Calculated properties

Formula & Space group & System & experimental value & Theory & Remark & Work function [eV] \\
\hline
BaCoO2 (10-10) & P3_121 & 6.6 Å slab & - & GGA-PBEsol & - & 3.04 \\
W2Mo (001) & Cmcm & 11.1 Å slab & - & mTASK & - & 4.14 \\
Au6Ag5Ge & C2/m & (010) surface, 4.3 Å film & - & HSE06 hybrid DFT & - & 4.47 \\
LaCoBC (001) & P4/nmm & 7.7 Å slab & - & HSE06 hybrid DFT & doubtful & 2.06 \\
PtAu4 (101) & I4/m & 6.9 Å slab & - & r2SCAN meta-GGA & - & 5.25 \\
AuAg2Sn (100) & I-4m2 & 4.3 Å slab & - & GGA-PBEsol & - & 4.33 \\
Ag8Ge & - & slab model of the (100) surface, roughly 9 Å in thickness, outermost Ag sites occupied by Li & - & GGA-PBEsol & - & 3.06 \\
potassium chromium disulfide (KCrS2) & P-3m1 & (11-20) face, 5.4 Å slab & - & GGA-PBEsol & - & 3.25 \\
Y2Rh2In (010) & Immm & 8.7 Å slab & - & HSE06 hybrid DFT & - & 3.59 \\
Zr5In3 & - & (110) film, about 8 Å thick ({101} on the underlying tetragonal axes) & - & GGA-PBEsol & - & 4.22 \\
AgCu3 (110) & P4/mmm & 11.4 Å slab & - & BEEF-vdW & - & 4.53 \\
BaFeSi3 & - & (100) film, about 8 Å thick (on the ordered crystal's own axes), with Ni for the outermost Fe & - & r2SCAN-L & - & 3.24 \\
Co3NiAl3 & R3m & (11-20) surface, 4.0 Å film & - & r2SCAN meta-GGA & doubtful & 4.28 \\
TiW2 (001) & I4/mmm & 4.7 Å slab & - & GGA-PBEsol & - & 3.85 \\
FeCo3Ge (001) & Cmcm & 7.9 Å slab & - & GGA-PBEsol & - & 4.87 \\
Sc2PtSn (010) & P2_1/m & 6.6 Å slab & - & r2SCAN meta-GGA & - & 3.80 \\
Ti2Ta2Ru3Cu (11-20) & R3m & 6.6 Å slab & - & r2SCAN meta-GGA & - & 4.47 \\
Rb2MnCu2Te4 & - & slab model of the (110) surface, film thickness ~8 Å, plane indexed on the ordered lattice, Se replacing the outermost Te atoms & - & DFT-LDA & - & 4.22 \\
IrB & P-6m2 & (11-20) surface, 10.6 Å film & - & SOGGA & - & 5.36 \\
ordered W0.625Mo0.375 (110) & P4/mmm & 8.9 Å slab & - & r2SCAN meta-GGA & - & 4.80 \\
Pt2Cu3 (110) & P4_2/m & 8.2 Å slab & - & WC & - & 4.91 \\
Mg5Ag4Cu (110) & P4/mmm & 9.1 Å slab & - & HSE12s & - & 3.98 \\
BaYZn2Ge2 & - & slab model of the (11-20) surface, ~8 Å thick, indexed on the ordered crystal's axes & - & HSE06 hybrid DFT & - & 3.27 \\
Hf2InN (11-20) & R3m & 4.8 Å slab & - & r2SCAN meta-GGA & - & 3.68 \\
C40 tantalum disilicide (11-20) & P6_422 & 10.3 Å slab & TaSi2 (P6222): work function = 4.71 eV (298 K) & HSE06 hybrid DFT & - & 4.22 \\
Ti4CSb2 (001) & I4/mmm & 14.0 Å slab & - & GGA-PBEsol & - & 3.74 \\
Cu2In2Sb (100) & C2/m & 8.6 Å slab & - & DFT-LDA & - & 4.23 \\
HfGaAl & P4/nmm & (100) surface, 7.7 Å film & - & GGA-PBEsol & - & 4.24 \\
Pd2AgSn4 & R-3m & (10-11) surface, 7.5 Å film & - & r2SCAN meta-GGA & - & 4.35 \\
NbAu4Ag & P4/mmm & (110) surface, 6.1 Å film & - & GGA-PBEsol & - & 4.71 \\
WVO4 (001) & P-42_1m & 11.1 Å slab & - & GGA-PBEsol & doubtful: the cell isn't fully relaxed & 4.61 \\
Pt5Ni (010) & Cmmm & 17.4 Å slab & - & HSE06 hybrid DFT & doubtful & 5.56 \\